First-principles data

* Sr₂SnS₄ (#40), Ga replacing Sn, 1 in 4: DFT-r2SCAN ΔE_sub 0.81 eV
* BaCu2As2 (I4/mmm), (101) surface, 7.9 Å film: PBE+D3(BJ) work function 4.29 eV